Computed values

We ran ωB97X-D3(BJ) on the transition state for gas-phase ligand exchange between BBr3 and Al(CH3)2Cl to give BBr2Cl and Al(CH3)2Br (step 2 of 2 on the singlet surface) and found that its Al–Br distance (bond formed in the reaction) is 2.33 Å and its Al-Br MBO (bond formed on reaction) is 0.89.